DFT results

Cs2AuPBr6 (P4/mmm, No. 123), using the Cs2AuPI6 cell parameters by r2SCAN meta-GGA => ⟨dNN⟩ 2.989 Å, average distance from the Br site to its 2 nearest neighbors 2.902 Å